DFT results

With ωB97M-V//ωB97X-D3(BJ), we obtain for gaseous SrI (name: strontium monoiodide) a Sr 5s AO contribution to the excess-electron MO (optimized anion) of 86 %, a weight of the relaxed anion's excess-electron orbital outside the span of the occupied free-atom shells of 8 % and a √⟨r²⟩ of the excess-electron orbital at the anion's equilibrium structure of 2.9 angstrom.